compound & space group & method & atomic volume [Å³/atom] \\
\hline
triclinic La8Sc7HfO24 & P-1 & r²SCAN & 13.4 \\